## aminated m-HfO₂(001) with 3.8 bridging NH₂/nm² and 3.8 bridging OH/nm², Cl atom (in Cl3Hf; bonded to Hf; accepting an H bond from N; one of 2 alike) of the adsorbed product of the step N-H* + HfCl4 → N-HfCl3* + HCl, θ = 0.95 nm⁻²
r²SCAN ΔSCF on r²SCAN+rVV10 geometries results
remark: its lab check passed, but had no case like this; the surface is metastable, as it has a lower form; the product may have lower forms
core-level Cl 2p3/2 binding energy (from the vacuum level of the adsorbate-free surface, calibrated to one measured line): 202.71 eV

## gas-phase dissociative electron attachment e⁻ + GeH2Et2 → GeHEt2⁻ + H
r²SCAN-D4//ωB97X-D3(BJ) results
remark: not checked against measurements
thermochemical threshold energy at 0 K: 2.21 eV

## a-In–Ga–Zn–O with cation ratio In:Ga:Zn = 2:1:2, O atom (bonded to 3 In and 1 Zn; 2.89 Å from the defect) at an O vacancy holding one H (charge -1; as H on metal; the missing O was bonded to 2 In and 2 Zn; nearest metals In at 2.2 Å, In at 2.2 Å, Zn at 2.5 Å, Zn at 2.9 Å and Zn at 3.0 Å)
LAK on r²SCAN geometries results
remark: such values missed their lab check; a learned potential made the glass; it may ionize in a larger cell; metals trap two of the electrons, and in HSE06 such forms are almost never as stable as charge +1; includes a lasting rearrangement of the glass
quadrupole coupling C_Q of ¹⁷O: -2.94 MHz

## cubic In₂O₃, Sr on the In site, 1 × 10²⁰ cm⁻³ defects in the -1 charge state on S₆ indium sites, excluding phonon scattering by free carriers
PBEsol (partly with r²SCAN force constants) + T-matrix and Boltzmann transport results
remark: the same calculation in r2SCAN missed its lab check on dopants that give free carriers; the defect's scattering is probably a little low
lattice thermal conductivity at 300 K (free paths limited by boundaries to 20 nm): 3.42 W/(m K)
lattice thermal conductivity at 300 K (free paths limited by boundaries to 100 nm): 5.55 W/(m K)
lattice thermal conductivity at 300 K (free paths limited by boundaries to 1000 nm): 9.26 W/(m K)

## Si0.5Ge0.5(100)-(2×1), with one H on each dimer atom, etch step (*Ge)2GeF2 + HF(g) → (*Ge)GeF3 + *GeH (HF breaking the Ge-Ge back bond; once the site has reacted with 1 HF), 1.22 nm² cell
r²SCAN+rVV10 results
remark: not checked against measurements; one random arrangement of the alloy
adsorption energy before reaction (negative if bound): -0.47 eV
reaction energy (from the separated reactants to the product): -0.16 eV

## dissociation of adsorbed AlH₂(N(CH₃)₃) into adsorbed AlH₂ and adsorbed N(CH₃)₃ on Al/Ni-terminated NiAl(110)
optB88-vdW//rev-vdW-DF2 results
remark: this method puts whole depositions too far uphill
reaction energy (each species adsorbed separately): 0.13 eV

## H_i near the a-Hf₀.₅Zr₀.₅O₂/a-SiO₂ interface, z = 4.5 Å into a-Hf₀.₅Zr₀.₅O₂ (z = 0 at interface 1), nearest bonded atoms 1 O at q = +2, 1 Hf and 1 Zr at q = -2
TASK results
remark: one site in one model; one charge is only metastable; the glass itself may hold the carrier; the same calculation in HSE06 missed its lab check
transition level above valence band of amorphous Hf0.5Zr0.5O2 (+2/+1): -0.44 eV

## C (space group Fd-3m), Au on C's site, charge -1, 2 unpaired electrons
PBEsol (partly with r²SCAN force constants) + T-matrix results
remark: not checked against measurements; leaves out scattering by the defect's spin or reorientation; rough, as its spin state depends on the k-points
resonant phonon-scattering frequency: 2.9 THz

## gas-phase ion-pair formation e⁻ + Si(OMe)2 → Si(OMe)⁺ + OCH3⁻ + e⁻
PBE0-D3(BJ)//ωB97X-D3(BJ) results
remark: not checked against measurements
thermochemical threshold energy at 0 K: 9.51 eV

## Chevrel-type CdMo₆S₈, cell and coordinates from the r²SCAN meta-GGA
r²SCAN + spin-orbit coupling results
mean Fermi velocity: 1.81 ×10⁵ m/s

## rutile-phase TiO₂ containing 1 Sb in place of Ti and 1 N in place of O per 8 formula units, minimum-energy arrangement among those tried, cell and ions relaxed to zero stress, Imm2, a ≤ b along the undistorted rutile axes
DFT-LDA results
remark: the same calculation in PBEsol on the r2SCAN+rVV10 structure missed its lab check
optical permittivity along a: 6.97
optical permittivity along b: 6.97
optical permittivity along c: 8.60

## amorphous Ga-Zn oxide (Ga:Zn = 1:1), O atom (bonded to 2 Ga and 1 Zn; 3.81 Å from the defect) at interstitial H (charge -1; as H on metal; nearest metals Zn at 1.6 Å, Zn at 1.9 Å, Ga at 2.2 Å, Ga at 3.0 Å and Ga at 3.1 Å)
HSE06 on r²SCAN geometries results
remark: such values missed their lab check; a learned potential made the glass; usually not the lowest form at this charge
quadrupole coupling C_Q of ¹⁷O: 4.94 MHz